Calculated properties

TlScSe2 (space group R-3m, No. 166) by HSE06 + spin-orbit coupling -> undoped conductivity σ along lattice vector a divided by scattering time τ at 600 K 0.00084 ×10¹⁸ per Ω m s, undoped conductivity σ along lattice vector a divided by scattering time τ at 900 K 0.027 ×10¹⁸ per Ω m s, intrinsic c-axis conductivity per unit relaxation time (σc/τ) at T = 600 K 0.0023 ×10¹⁸ per Ω m s, intrinsic c-axis conductivity per unit relaxation time (σc/τ) at T = 900 K 0.068 ×10¹⁸ per Ω m s
Ti2TeSe6 (space group C2/m, No. 12) by r2SCAN + spin-orbit coupling (remark: The undoped crystal's own electrons and holes change the coefficient by 10 μV/K or more up to 10¹⁹ per cm³ at 300 K, up to 10²⁰ at 600 K and up to 10²⁰ at 900 K, and the second set's often at heavier doping and lower temperature too. Those values hang on the gap, and on giving electrons and holes the same relaxation time. r2SCAN usually makes a gap too narrow. HSE06 gives these bands a gap of 0.38 eV) -> intrinsic σ/τ along the most conductive axis at 300 K 1.3 ×10¹⁸ per Ω m s, intrinsic σ/τ along the most conductive axis at 600 K 5.0 ×10¹⁸ per Ω m s, intrinsic σ/τ along the most conductive axis at 900 K 10 ×10¹⁸ per Ω m s, undoped σ/τ along the second-best conducting axis at 300 K 0.80 ×10¹⁸ per Ω m s, undoped σ/τ along the second-best conducting axis at 600 K 3.5 ×10¹⁸ per Ω m s, undoped σ/τ along the second-best conducting axis at 900 K 7.8 ×10¹⁸ per Ω m s
SrGe3S4 (space group Pm) by r2SCAN + spin-orbit coupling (remark: The undoped crystal's own electrons and holes change the coefficient by 10 μV/K or more up to 10¹⁸ per cm³ at 900 K, and the second set's often at heavier doping and lower temperature too. Those values hang on the gap, and on giving electrons and holes the same relaxation time. r2SCAN usually makes a gap too narrow. HSE06 gives these bands a gap of 1.19 eV) -> relaxation-time-normalized electrical conductivity of the undoped crystal at 600 K 0.00096 ×10¹⁸ per Ω m s, relaxation-time-normalized electrical conductivity of the undoped crystal at 900 K 0.031 ×10¹⁸ per Ω m s
Cd2OS (space group Cm) by r2SCAN + spin-orbit coupling (remark: The undoped crystal's own electrons and holes change the coefficient by 10 μV/K or more up to 10¹⁸ per cm³ at 600 K and up to 10¹⁹ at 900 K, and the second set's often at heavier doping and lower temperature too. Those values, of which some even have their sign reversed, hang on the gap, and on giving electrons and holes the same relaxation time. r2SCAN usually makes a gap too narrow. HSE06 gives these bands a gap of 1.19 eV) -> intrinsic σ/τ along the most conductive axis at 300 K 6.2e-05 ×10¹⁸ per Ω m s, intrinsic σ/τ along the most conductive axis at 600 K 0.036 ×10¹⁸ per Ω m s, intrinsic σ/τ along the most conductive axis at 900 K 0.36 ×10¹⁸ per Ω m s, undoped σ/τ along the second-best conducting axis at 300 K 4.5e-05 ×10¹⁸ per Ω m s, undoped σ/τ along the second-best conducting axis at 600 K 0.028 ×10¹⁸ per Ω m s, undoped σ/τ along the second-best conducting axis at 900 K 0.29 ×10¹⁸ per Ω m s
AgAsSe2 (space group R-3m, No. 166) by HSE06 + spin-orbit coupling -> relaxation-time-normalized electrical conductivity of the undoped crystal at 300 K 0.0041 ×10¹⁸ per Ω m s, relaxation-time-normalized electrical conductivity of the undoped crystal at 600 K 0.56 ×10¹⁸ per Ω m s, relaxation-time-normalized electrical conductivity of the undoped crystal at 900 K 3.9 ×10¹⁸ per Ω m s
Hf2ZrSe6 (space group C2/m) by r2SCAN + spin-orbit coupling (remark: The undoped crystal's own electrons and holes change the coefficient by 10 μV/K or more up to 10¹⁸ per cm³ at 600 K and up to 10¹⁹ at 900 K, and the second set's often at heavier doping and lower temperature too. Those values hang on the gap, and on giving electrons and holes the same relaxation time. r2SCAN usually makes a gap too narrow. HSE06 gives these bands a gap of 0.77 eV) -> smallest principal value of intrinsic σ/τ at 300 K 9.1e-05 ×10¹⁸ per Ω m s, smallest principal value of intrinsic σ/τ at 600 K 0.031 ×10¹⁸ per Ω m s, smallest principal value of intrinsic σ/τ at 900 K 0.30 ×10¹⁸ per Ω m s
Ca5Al2Sb6 (space group Pbam, No. 55) by HSE06 + spin-orbit coupling -> relaxation-time-normalized electrical conductivity of the undoped crystal at 300 K 8e-05 ×10¹⁸ per Ω m s, relaxation-time-normalized electrical conductivity of the undoped crystal at 600 K 0.043 ×10¹⁸ per Ω m s, relaxation-time-normalized electrical conductivity of the undoped crystal at 900 K 0.40 ×10¹⁸ per Ω m s
Ba2SrCaSb2O (space group Immm, No. 71) by HSE06 + spin-orbit coupling -> relaxation-time-normalized electrical conductivity of the undoped crystal at 600 K 0.0022 ×10¹⁸ per Ω m s, relaxation-time-normalized electrical conductivity of the undoped crystal at 900 K 0.044 ×10¹⁸ per Ω m s
Sc2Ir5SiB2 (space group P4/mbm, No. 127) by r2SCAN + spin-orbit coupling (remark: The undoped crystal's own electrons and holes change the coefficient by 10 μV/K or more up to 10²¹ per cm³ at 300 K, up to 10²¹ at 600 K and up to 10²¹ at 900 K, and the second set's often at heavier doping and lower temperature too. Those values, of which some even have their sign reversed, hang on the overlap, and on giving electrons and holes the same relaxation time. r2SCAN can close a real gap. HSE06 gives these bands no gap) -> relaxation-time-normalized electrical conductivity of the undoped crystal at 300 K 200 ×10¹⁸ per Ω m s, relaxation-time-normalized electrical conductivity of the undoped crystal at 600 K 190 ×10¹⁸ per Ω m s, relaxation-time-normalized electrical conductivity of the undoped crystal at 900 K 190 ×10¹⁸ per Ω m s
CdZnSeS (space group R3m, No. 160) by HSE06 + spin-orbit coupling -> relaxation-time-normalized electrical conductivity of the undoped crystal at 900 K 0.00039 ×10¹⁸ per Ω m s
CuNbN2 (space group R-3m) by HSE06 + spin-orbit coupling -> relaxation-time-normalized electrical conductivity of the undoped crystal at 600 K 0.00011 ×10¹⁸ per Ω m s, relaxation-time-normalized electrical conductivity of the undoped crystal at 900 K 0.0090 ×10¹⁸ per Ω m s
Zn4(P2S6)3 (space group C2/m, No. 12) by r2SCAN + spin-orbit coupling -> relaxation-time-normalized electrical conductivity of the undoped crystal at 900 K 3e-05 ×10¹⁸ per Ω m s
LaMg3Bi3 (space group R-3, No. 148) by HSE06 + spin-orbit coupling -> relaxation-time-normalized electrical conductivity of the undoped crystal at 300 K 0.00046 ×10¹⁸ per Ω m s, relaxation-time-normalized electrical conductivity of the undoped crystal at 600 K 0.12 ×10¹⁸ per Ω m s, relaxation-time-normalized electrical conductivity of the undoped crystal at 900 K 0.88 ×10¹⁸ per Ω m s
C40 chromium disilicide (space group P6222, No. 180) by r2SCAN + spin-orbit coupling (remark: The undoped crystal's own electrons and holes change the coefficient by 10 μV/K or more up to 10¹⁹ per cm³ at 600 K and up to 10²⁰ at 900 K, and the second set's often at heavier doping and lower temperature too. Those values hang on the gap, and on giving electrons and holes the same relaxation time. HSE06 gives these bands a gap of 1.37 eV) -> relaxation-time-normalized electrical conductivity of the undoped crystal at 300 K 7.5e-05 ×10¹⁸ per Ω m s, relaxation-time-normalized electrical conductivity of the undoped crystal at 600 K 0.051 ×10¹⁸ per Ω m s, relaxation-time-normalized electrical conductivity of the undoped crystal at 900 K 0.58 ×10¹⁸ per Ω m s
Cu2HgSiSe2S2 (space group C2, No. 5) by r2SCAN + spin-orbit coupling (remark: The undoped crystal's own electrons and holes change the coefficient by 10 μV/K or more up to 10¹⁸ per cm³ at 600 K and up to 10¹⁹ at 900 K, and the second set's often at heavier doping and lower temperature too. Those values, of which some even have their sign reversed, hang on the gap, and on giving electrons and holes the same relaxation time. r2SCAN usually makes a gap too narrow. HSE06 gives these bands a gap of 1.19 eV) -> intrinsic σ/τ along the most conductive axis at 300 K 0.00036 ×10¹⁸ per Ω m s, intrinsic σ/τ along the most conductive axis at 600 K 0.076 ×10¹⁸ per Ω m s, intrinsic σ/τ along the most conductive axis at 900 K 0.61 ×10¹⁸ per Ω m s, undoped σ/τ along the second-best conducting axis at 300 K 0.00030 ×10¹⁸ per Ω m s, undoped σ/τ along the second-best conducting axis at 600 K 0.073 ×10¹⁸ per Ω m s, undoped σ/τ along the second-best conducting axis at 900 K 0.60 ×10¹⁸ per Ω m s
CdSnSbAs (space group Cc, No. 9) by r2SCAN + spin-orbit coupling (remark: The undoped crystal's own electrons and holes change the coefficient by 10 μV/K or more up to 10¹⁹ per cm³ at 300 K, up to 10¹⁹ at 600 K and up to 10²⁰ at 900 K, and the second set's often at heavier doping and lower temperature too. Those values, of which some even have their sign reversed, hang on the gap, and on giving electrons and holes the same relaxation time. r2SCAN usually makes a gap too narrow. HSE06 gives these bands a gap of 0.09 eV) -> intrinsic σ/τ along the most conductive axis at 300 K 0.52 ×10¹⁸ per Ω m s, intrinsic σ/τ along the most conductive axis at 600 K 1.5 ×10¹⁸ per Ω m s, intrinsic σ/τ along the most conductive axis at 900 K 2.8 ×10¹⁸ per Ω m s, undoped σ/τ along the second-best conducting axis at 300 K 0.29 ×10¹⁸ per Ω m s, undoped σ/τ along the second-best conducting axis at 600 K 1.0 ×10¹⁸ per Ω m s, undoped σ/τ along the second-best conducting axis at 900 K 2.0 ×10¹⁸ per Ω m s
tetragonal indium monotelluride (space group I4/mcm, No. 140) by HSE06 + spin-orbit coupling -> relaxation-time-normalized electrical conductivity of the undoped crystal at 300 K 0.12 ×10¹⁸ per Ω m s, relaxation-time-normalized electrical conductivity of the undoped crystal at 600 K 1.3 ×10¹⁸ per Ω m s, relaxation-time-normalized electrical conductivity of the undoped crystal at 900 K 3.7 ×10¹⁸ per Ω m s
Ba2SrGa2As4 (space group C2/m, No. 12) by HSE06 + spin-orbit coupling -> smallest principal value of intrinsic σ/τ at 300 K 0.00020 ×10¹⁸ per Ω m s, smallest principal value of intrinsic σ/τ at 600 K 0.038 ×10¹⁸ per Ω m s, smallest principal value of intrinsic σ/τ at 900 K 0.25 ×10¹⁸ per Ω m s
InSbSe3 (space group Cmc21) by r2SCAN + spin-orbit coupling (remark: The undoped crystal's own electrons and holes change the coefficient by 10 μV/K or more up to 10¹⁸ per cm³ at 600 K and up to 10¹⁹ at 900 K, and the second set's often at heavier doping and lower temperature too. Those values, of which some even have their sign reversed, hang on the gap, and on giving electrons and holes the same relaxation time. r2SCAN usually makes a gap too narrow. HSE06 gives these bands a gap of 0.58 eV) -> intrinsic c-axis conductivity per unit relaxation time (σc/τ) at T = 300 K 0.00056 ×10¹⁸ per Ω m s, intrinsic c-axis conductivity per unit relaxation time (σc/τ) at T = 600 K 0.077 ×10¹⁸ per Ω m s, intrinsic c-axis conductivity per unit relaxation time (σc/τ) at T = 900 K 0.54 ×10¹⁸ per Ω m s
TlSe-type InGaTe2 (space group I4/mcm) by HSE06 + spin-orbit coupling -> undoped conductivity σ along lattice vector a divided by scattering time τ at 300 K 1.3 ×10¹⁸ per Ω m s, undoped conductivity σ along lattice vector a divided by scattering time τ at 600 K 4.3 ×10¹⁸ per Ω m s, undoped conductivity σ along lattice vector a divided by scattering time τ at 900 K 8.1 ×10¹⁸ per Ω m s, intrinsic c-axis conductivity per unit relaxation time (σc/τ) at T = 300 K 0.40 ×10¹⁸ per Ω m s, intrinsic c-axis conductivity per unit relaxation time (σc/τ) at T = 600 K 1.4 ×10¹⁸ per Ω m s, intrinsic c-axis conductivity per unit relaxation time (σc/τ) at T = 900 K 3.4 ×10¹⁸ per Ω m s
Sr3Al2Si2 (space group Immm, No. 71) by r2SCAN + spin-orbit coupling (remark: The undoped crystal's own electrons and holes change the coefficient by 10 μV/K or more up to 10²¹ per cm³ at 300 K, up to 10²¹ at 600 K and up to 10²¹ at 900 K, and the second set's often at heavier doping and lower temperature too. Those values, of which some even have their sign reversed, hang on the overlap, and on giving electrons and holes the same relaxation time. r2SCAN can close a real gap. HSE06 gives these bands no gap) -> undoped conductivity σ along lattice vector a divided by scattering time τ at 300 K 190 ×10¹⁸ per Ω m s, undoped conductivity σ along lattice vector a divided by scattering time τ at 600 K 190 ×10¹⁸ per Ω m s, undoped conductivity σ along lattice vector a divided by scattering time τ at 900 K 180 ×10¹⁸ per Ω m s, undoped electrical conductivity over relaxation time along the b axis at 300 K 140 ×10¹⁸ per Ω m s, undoped electrical conductivity over relaxation time along the b axis at 600 K 140 ×10¹⁸ per Ω m s, undoped electrical conductivity over relaxation time along the b axis at 900 K 130 ×10¹⁸ per Ω m s
Ag2SiSe3 (space group P21/c, No. 14) by HSE06 + spin-orbit coupling -> relaxation-time-normalized electrical conductivity of the undoped crystal at 900 K 0.00024 ×10¹⁸ per Ω m s
TlC3H2S (space group P-1, No. 2) by r2SCAN + spin-orbit coupling -> relaxation-time-normalized electrical conductivity of the undoped crystal at 900 K 0.00029 ×10¹⁸ per Ω m s
Ba3Al2P4 (space group C2/c, No. 15) by HSE06 + spin-orbit coupling -> intrinsic σ/τ along the most conductive axis at 900 K 0.00025 ×10¹⁸ per Ω m s, undoped σ/τ along the second-best conducting axis at 900 K 0.00011 ×10¹⁸ per Ω m s, smallest principal value of intrinsic σ/τ at 900 K 8.9e-05 ×10¹⁸ per Ω m s
MgAu2O4 (space group I41/a, No. 88) by r2SCAN + spin-orbit coupling -> undoped conductivity σ along lattice vector a divided by scattering time τ at 900 K 0.00068 ×10¹⁸ per Ω m s, intrinsic c-axis conductivity per unit relaxation time (σc/τ) at T = 900 K 0.00015 ×10¹⁸ per Ω m s
AgPSe3 (space group C2/m, No. 12) by r2SCAN + spin-orbit coupling (remark: The undoped crystal's own electrons and holes change the coefficient by 10 μV/K or more up to 10¹⁹ per cm³ at 900 K, and the second set's often at heavier doping and lower temperature too. Those values hang on the gap, and on giving electrons and holes the same relaxation time. r2SCAN usually makes a gap too narrow. HSE06 gives these bands a gap of 1.53 eV) -> relaxation-time-normalized electrical conductivity of the undoped crystal at 600 K 0.0011 ×10¹⁸ per Ω m s, relaxation-time-normalized electrical conductivity of the undoped crystal at 900 K 0.046 ×10¹⁸ per Ω m s
CsNdTe2 (space group R-3m, No. 166) by DFT-HSE06 -> undoped conductivity σ along lattice vector a divided by scattering time τ at 900 K 0.00012 ×10¹⁸ per Ω m s, intrinsic c-axis conductivity per unit relaxation time (σc/τ) at T = 900 K 4e-05 ×10¹⁸ per Ω m s
La2AgP2O (space group C2/m) by HSE06 + spin-orbit coupling -> smallest principal value of intrinsic σ/τ at 300 K 1.1e-05 ×10¹⁸ per Ω m s, smallest principal value of intrinsic σ/τ at 600 K 0.0063 ×10¹⁸ per Ω m s, smallest principal value of intrinsic σ/τ at 900 K 0.060 ×10¹⁸ per Ω m s
CaP (space group P-62m) by r2SCAN + spin-orbit coupling (remark: The undoped crystal's own electrons and holes change the coefficient by 10 μV/K or more up to 10¹⁸ per cm³ at 600 K and up to 10¹⁹ at 900 K, and the second set's often at heavier doping and lower temperature too. Those values, of which some even have their sign reversed, hang on the gap, and on giving electrons and holes the same relaxation time. r2SCAN usually makes a gap too narrow. HSE06 gives these bands a gap of 0.97 eV) -> relaxation-time-normalized electrical conductivity of the undoped crystal at 300 K 2.2e-05 ×10¹⁸ per Ω m s, relaxation-time-normalized electrical conductivity of the undoped crystal at 600 K 0.023 ×10¹⁸ per Ω m s, relaxation-time-normalized electrical conductivity of the undoped crystal at 900 K 0.30 ×10¹⁸ per Ω m s
AgAuF6 (space group R-3) by HSE06 + spin-orbit coupling -> relaxation-time-normalized electrical conductivity of the undoped crystal at 900 K 0.0087 ×10¹⁸ per Ω m s
SrPt4As6 (space group C2/c, No. 15) by HSE06 + spin-orbit coupling -> relaxation-time-normalized electrical conductivity of the undoped crystal at 300 K 0.00016 ×10¹⁸ per Ω m s, relaxation-time-normalized electrical conductivity of the undoped crystal at 600 K 0.057 ×10¹⁸ per Ω m s, relaxation-time-normalized electrical conductivity of the undoped crystal at 900 K 0.53 ×10¹⁸ per Ω m s
MoZn7 (space group Fm-3m, No. 225) by HSE06 + spin-orbit coupling -> relaxation-time-normalized electrical conductivity of the undoped crystal at 300 K 460 ×10¹⁸ per Ω m s, relaxation-time-normalized electrical conductivity of the undoped crystal at 600 K 460 ×10¹⁸ per Ω m s, relaxation-time-normalized electrical conductivity of the undoped crystal at 900 K 460 ×10¹⁸ per Ω m s